Calculated properties

[GW (G₀W₀@PBEsol)] tetragonal Cd₃HgTe₄ (P4̄m2), Se_Te defect (next to 2 Cd and 2 Hg), doped with 12.5% selenium (remark: doubtful: differences from other cells or methods may come from unequal k-meshes, smearings or other settings): calculated maximum gap around the Fermi energy = 0.696 eV, calculated HOMO-LUMO energy gap ΔEHL = 0.696 eV; vs measured: Cd0.75Hg0.25Te (alloy, F-43m): optical gap 1.03 eV (film, electrodeposited, annealed at 300 C, optical absorption)
[DFT (PBEsol)] rhombohedral BaNi₂As₂O₈ (R3̄), Ge_As defect, 1 of 8 replaced: M_tot per cell = 15 μ_B, highest spin magnetic moment among all atomic sites = 1.548 μ_B
[PET-MAD-S 1.6 (machine-learned potential)] orthorhombic La₂HfZrPt₂ (Ibam), (001)-oriented surface, 4.7 Å slab: specific surface energy = 1.09 J/m^2
[rVV10] trigonal Hf₃Ta₂S₃Se₇ (P3m1), neutral V_S defect (site 1 of 3), 45-site supercell: density of states within about 0.4 eV of the Fermi energy = 0.346 states/eV per atom
[DFT (PBEsol)] monoclinic Au₂Pd₃Sn₂ (C2/m) (remark: without LO-TO splitting): highest phonon wavenumber at q = 0 (without LO–TO splitting) = 176 cm-1
[hybrid DFT (HSE06)] HfZr₂C₃, (101̄0)-oriented film, approx. thickness: 11 Å, orientation: {211} (parent cubic basis), substitution: Ge for outermost C: calculated electronic band gap = 0.00 eV
[SCAN] hexagonal CaCu₂Ge (P6₃/mmc): density of states within about 0.4 eV of the Fermi energy = 0.332 states/eV per atom
[HISS+SOC] tetragonal HfFe₄Ge₆ (I4̄2m), Ti_Hf defect, 1 of 4 replaced: calculated maximum gap around the Fermi energy = 0.829 eV, calculated HOMO-LUMO energy gap ΔEHL = 0.829 eV
[DFT (PBEsol)] TaNb2W2Mo (Cmmm): formation energy per atom = -0.07 eV atom⁻¹
[hybrid DFT (HSE06)] monoclinic In₃GaPSb₃ (Cm), (010)-oriented surface, 8.8 Å slab (remark: doubtful: it includes the strain energy of another functional's geometry): specific surface energy = 0.45 J/m^2
[r²SCAN+rVV10] trigonal Co₇Ni₂ (P3̄1m), neutral Ni_Co defect (next to 6 Co and 6 Ni), 27-site supercell: density of states within about 0.4 eV of the Fermi energy = 0.930 states/eV per atom, spin polarization near the Fermi level = -67.64 %, M_tot per cell = 41.08 μ_B, highest spin magnetic moment among all atomic sites = 2.006 μ_B
[DFT (LDA)] TcBr3 (Pmmn), neutral Tc vacancy, 32-atom cell, Br-rich (remark: doubtful: it includes the strain energy of another functional's geometry): defect formation enthalpy ΔHf = -1.69 eV
[PBEsol+SOC] wurtzite ZnSe (P63mc), Sc substituting for Zn, 1 in 24 (remark: doubtful: the moment doesn't fit the electron count, so bands are partly filled on this k-mesh): M_tot per cell = 0.727 μ_B, highest spin magnetic moment among all atomic sites = 0.425 μ_B, max. abs. orbital moment on a single atom = 0.018 μ_B
[DFT (r2SCAN)] Ag3ZnIn3 (P63/mmc), Ga substituting for Zn, 1 in 4: a-axis length = 8.721 Å, c = 4.379 Å, average distance from the impurity site to the 9 nearest atoms = 2.801 Å, change in average atomic volume = 1.131 %
[DFT (PBEsol)] rhombohedral Hf₂Zr₅C₇ (R3̄m), neutral V_Zr defect (site 3 of 3), 42-atom supercell, elemental reference states: defect formation enthalpy ΔHf = 9.73 eV
[r²SCAN-L] orthorhombic dimolybdenum nitride (Pmmn), neutral V_Mo defect (14-fold site), 24-site supercell: density of states within about 0.4 eV of the Fermi energy = 0.521 states/eV per atom